Simulation summary

Formula  Symmetry  System  Method  Remark  Result
gas-phase reaction TiF4(OH2) → TiF4 + H2O  -  -  r2SCAN-D4//PBE0-D3(BJ)  not checked against measurements  bond dissociation enthalpy (BDE) at 298 K 49.4 kJ/mol
(110)-oriented 180° domain boundary in polar orthorhombic Hf₀.₅Zr₀.₅O₂, space group Pca2_1  -  with the tetragonal pattern kept and the polar layers shifted by half a cell, cations ordered in planes that alternate along b  PBEsol  not checked against measurements  polarization change across the domain wall, O staying in its cation tetrahedron 109.1 μC/cm²
a-Al₂O₃ with an OH site density of 7.2 sites/nm²  -  reaction O-H* + MoO2Cl2 → O-MoO2Cl* + HCl at a full inhibitor layer of ethanol (bound by EtOH + OH* → C2H5O* + H2O; 5.4 per nm²), less one molecule per cell,, in-plane cell area 1.11 nm², pressure of the gas 10 Pa  transition-state theory on optB88-vdW//r2SCAN+rVV10  not checked against measurements; one patch of a glass that a learned potential made; the slab has a lower form; with estimated vibrations  log10 of the net rate per site in s⁻¹ at 250 °C, ignoring competing reactions 2.7; log10 of the net rate per site in s⁻¹ at 400 °C, ignoring competing reactions 1.8; log10 of the net rate per site in s⁻¹ at 550 °C, ignoring competing reactions 1.3
SOCl₂ on an amorphous SiO₂ film surface with [OH] = 4.1 nm⁻²  -  molecular adsorption, coverage 0.69 nm⁻²  HSE06-D3//r2SCAN+rVV10  the same calculation in r2SCAN+rVV10 missed its lab check; one small patch, and a learned potential made the glass; the surface is metastable, as it has a lower form  binding energy to the surface (negative if bound) -0.82 eV
Mo((CH3)3CN)2(N(CH3)2)(NH3) adsorbed on Mo/N-terminated β-Mo2N(001)  -  -  rev-vdW-DF2  the program warned about an electronic state; some starts fell apart, so it may be short-lived  d_min(Mo_ads-Mo_surf) 2.78 Å; shortest N-Mo distance (adsorbate N, surface Mo) 2.05 Å; r(C–C) within the adsorbate 1.54 Å; maximum Mo-N bond length within the adsorbate 2.30 Å; d_C–N of the adsorbed species 1.47 Å
perovskite SrTiO3 with 2 interstitial H and 1 Sr vacancy in 8 formula units  -  lowest arrangement found, stress-free, space group Pm  PBEsol  not checked against measurements  lowest zone-centre optical mode frequency (41-atom cell, LO–TO splitting neglected) 59 cm-1; frequency of the hardest optical Γ mode in the 41-atom cell with no LO-TO correction 3613 cm-1
two-atom system of uncharged S and Ba in free space  -  lowest of the calculated electronic states  scalar-relativistic r2SCAN  -  highest occupied molecular orbital energy at a separation of 2 Å -3.45 eV; highest occupied molecular orbital energy at a separation of 2.2 Å -3.79 eV
underdense amorphous InGaZnO₄ of density 4.75 g/cm³  -  H atom (of a hydroxyl; nearest O at 0.976 and 2.17 Å; its O has In at 2.24 Å (which has 6 O), In at 2.25 Å (6 O), In at 2.26 Å (5 O)) at interstitial H (charge -1; as a hydroxyl; nearest metals In at 2.7 Å, In at 2.8 Å, In at 2.8 Å, Ga at 2.8 Å and Ga at 2.9 Å)  HSE06 on r2SCAN geometries  such values missed their lab check, which had only other elements; a learned potential made the glass; it may ionize in a larger cell; metals trap two of the electrons, and in HSE06 such forms are almost never as stable as charge +1; includes a lasting rearrangement of the glass  C_Q(²H) 0.268 MHz; EFG asymmetry parameter η 0.04
F atom loss from gaseous HfF₃(NH₂) to form HfF₂(NH₂)  -  -  ωB97M-V//ωB97X-D3(BJ)  not checked against measurements  ΔE_diss(0 K) 6.93 eV
diamond cubic Si  Fd-3m  Se on Si's site next to interstitial O, charge +2, atom: O with 2 Si at 1.60 to 1.64 Å, part of the defect  HSE06 ΔSCF on r2SCAN geometries  such values missed their lab check; one k-point can split like atoms by about 0.3 eV  O 1s core-level shift with respect to the oxygen interstitial in the 0 charge state 1.01 eV
InFCl⁺ formation from gas-phase InHFCl (e⁻ + InHFCl → InFCl⁺ + H + 2e⁻)  -  -  r2SCAN-D4//ωB97X-D3(BJ)  not checked against measurements  thermodynamic threshold energy at 0 K 11.38 eV
gaseous In(NCO)3  -  name: tris(isocyanato)indium  PBE0-D3(BJ)//ωB97X-D3(BJ)  not checked against measurements  vertical ionization potential 10.70 eV; adiabatic ionization potential 10.39 eV; electron affinity (vertical) 1.08 eV; EA (adiabatic) 2.79 eV; vertical detachment energy (VDE) of the anion 3.86 eV